{"compound": "BiCs2F6", "space_group": "Fm-3m, cubic", "system": "(111) face, 16.1 Å thick film", "method": "HSEsol", "work function Φ [eV]": 5.92}
{"compound": "AlCuLaSi2", "space_group": "I-4m2, tetragonal", "system": "(100) face, 6.1 Å thick film", "method": "WC", "remark": "doubtful", "work function Φ [eV]": 3.63}
{"compound": "GaAuPd2Sc4", "space_group": "R-3m, rhombohedral", "system": "(10-10) face, 5.4 Å thick film", "method": "DFT-PBEsol", "work function Φ [eV]": 3.47}
{"compound": "Cu5Au4Ni", "space_group": "P4/mmm, tetragonal", "system": "(101) face, 11.0 Å thick film", "method": "DFT-HSE06", "work function Φ [eV]": 4.77}